Calculated properties

r²SCAN with HSE06 band edges predicts that the point defect V_As in aktashite (Hg3Cu6As4S12) (site 9b at 0.17 0.12 0.99) (remark: further charges may be stable) has a number of unpaired electrons in the +1 charge state of 0.00, a number of unpaired electrons in the -1 charge state of 0.00 and a number of unpaired electrons in the -2 charge state of 1. r²SCAN+rVV10 with HSE06 band edges gives the point defect V_Ca in Ca2SrSe3 in P-3m1 a number of unpaired electrons in the -1 charge state of 1 and a number of unpaired electrons in the -2 charge state of 0.00. r²SCAN with HSE06 band edges predicts that the point defect O_i in Ga2SrO4 in P2_1 has a number of unpaired electrons in the +2 charge state of 2, a number of unpaired electrons in the +1 charge state of 1, a number of unpaired electrons in the 0 charge state of 0.00, a number of unpaired electrons in the -1 charge state of 1 and a number of unpaired electrons in the -2 charge state of 0.00. r²SCAN with HSE06 band edges gives the point defect N_O in BaSi2O5 in C2/c (site 8f at 0.24 0.44 0.78) a number of unpaired electrons in the +1 charge state of 2, a number of unpaired electrons in the 0 charge state of 1 and a number of unpaired electrons in the -1 charge state of 0.00. r²SCAN with HSE06 band edges gives the point defect P_B in wurtzite BP a number of unpaired electrons in the +2 charge state of 0.00, a number of unpaired electrons in the +1 charge state of 1 and a number of unpaired electrons in the 0 charge state of 0.00. r²SCAN+rVV10 with HSE06 band edges predicts that the point defect Te_Cd in ordered Cd0.75Zn0.25Te in P-43m (remark: further charges may be stable) has a number of unpaired electrons in the +2 charge state of 0.00, a number of unpaired electrons in the +1 charge state of 1, a number of unpaired electrons in the 0 charge state of 0.00 and a number of unpaired electrons in the -2 charge state of 0.00. r²SCAN with HSE06 band edges predicts that the point defect O_i in W3ZrFr2O12 in C2 has a number of unpaired electrons in the +3 charge state of 1, a number of unpaired electrons in the +2 charge state of 0.00, a number of unpaired electrons in the +1 charge state of 1, a number of unpaired electrons in the 0 charge state of 0.00 and a number of unpaired electrons in the -2 charge state of 0.00. r²SCAN with HSE06 band edges predicts that F on O's site in kyawthuite (BiSbO4) in C2/c (site 8f at 0.1 0.09 0.96) has a number of unpaired electrons in the +1 charge state of 0.00, a number of unpaired electrons in the 0 charge state of 1 and a number of unpaired electrons in the -1 charge state of 0.00. r²SCAN with HSE06 band edges predicts that N on S's site in Cu2SiSeS2 in Imm2 (remark: further charges may be stable) has a number of unpaired electrons in the 0 charge state of 1 and a number of unpaired electrons in the -1 charge state of 0.00. r²SCAN+rVV10 with HSE06 band edges gives interstitial Cd in CdZnTe2 in R3m (remark: further charges may be stable) a number of unpaired electrons in the +2 charge state of 0.00, a number of unpaired electrons in the +1 charge state of 1 and a number of unpaired electrons in the 0 charge state of 0.00. r²SCAN with HSE06 band edges gives the point defect V_Hf in SnNiHf half-Heusler (remark: further charges may be stable) a number of unpaired electrons in the 0 charge state of 2, a number of unpaired electrons in the -1 charge state of 3 and a number of unpaired electrons in the -2 charge state of 2. r²SCAN with HSE06 band edges predicts that Mg on La's site in La2NBr2F in Ibam has a number of unpaired electrons in the +1 charge state of 0.00, a number of unpaired electrons in the 0 charge state of 1 and a number of unpaired electrons in the -1 charge state of 0.00. r²SCAN+rVV10 with HSE06 band edges gives the point defect V_Bi in BiAc2Rb3S6 in C2/m a number of unpaired electrons in the +3 charge state of 0.00, a number of unpaired electrons in the +1 charge state of 0.00, a number of unpaired electrons in the -2 charge state of 1 and a number of unpaired electrons in the -3 charge state of 0.00. r²SCAN+rVV10 with HSE06 band edges gives the point defect Se_Cl in CdC4N2H4Cl2 in C2/m a number of unpaired electrons in the +1 charge state of 0.00, a number of unpaired electrons in the 0 charge state of 1 and a number of unpaired electrons in the -1 charge state of 0.00. r²SCAN+rVV10 with HSE06 band edges gives the point defect Hf_Zn in ZnTe a number of unpaired electrons in the +2 charge state of 0.00, a number of unpaired electrons in the +1 charge state of 1, a number of unpaired electrons in the -1 charge state of 1 and a number of unpaired electrons in the -2 charge state of 0.00. r²SCAN with HSE06 band edges predicts that the point defect W_Zr in polar orthorhombic ZrO2 has a number of unpaired electrons in the -4 charge state of 0.00. r²SCAN with HSE06 band edges predicts that the point defect Cr_In in In2Ba2O5 in Ima2 (site 4b at 0.25 0.56 0.03) (remark: further charges may be stable) has a number of unpaired electrons in the +3 charge state of 0.00, a number of unpaired electrons in the +2 charge state of 1 and a number of unpaired electrons in the +1 charge state of 2. r²SCAN with HSE06 band edges predicts that interstitial As in BeGeAs2 in I-42d has a number of unpaired electrons in the +1 charge state of 0.00, a number of unpaired electrons in the 0 charge state of 1 and a number of unpaired electrons in the -1 charge state of 0.00. r²SCAN with HSE06 band edges gives the point defect N_Si in Ca2Ba3Si2N6 in C2/c a number of unpaired electrons in the +1 charge state of 0.00, a number of unpaired electrons in the -1 charge state of 0.00 and a number of unpaired electrons in the -2 charge state of 1. r²SCAN with HSE06 band edges gives the point defect V_Na in TaSmNaKO5 in P4/nmm a number of unpaired electrons in the +3 charge state of 2, a number of unpaired electrons in the +2 charge state of 1, a number of unpaired electrons in the +1 charge state of 0.00, a number of unpaired electrons in the 0 charge state of 1 and a number of unpaired electrons in the -1 charge state of 0.00. r²SCAN+rVV10 with HSE06 band edges gives the point defect S_As in Ca4As3 in Pbam (site 8i at 0.16 0.18 0.23) (remark: further charges may be stable) a number of unpaired electrons in the +1 charge state of 0.00 and a number of unpaired electrons in the 0 charge state of 1. r²SCAN+rVV10 with HSE06 band edges gives Se vacancy in MgZnSe2 in P-4m2 a number of unpaired electrons in the +2 charge state of 0.00, a number of unpaired electrons in the 0 charge state of 0.00 and a number of unpaired electrons in the -1 charge state of 1. r²SCAN with HSE06 band edges gives the point defect Li_Sr in Ga2Sr3O6 in I4/mmm (site 4e at 0 0 0.18) (remark: further charges may be stable) a number of unpaired electrons in the 0 charge state of 1 and a number of unpaired electrons in the -1 charge state of 0.00. r²SCAN with HSE06 band edges predicts that Ba on Ca's site in Ba2CaWO6 in I4/m has a number of unpaired electrons in the +2 charge state of 0.00, a number of unpaired electrons in the +1 charge state of 1 and a number of unpaired electrons in the 0 charge state of 0.00.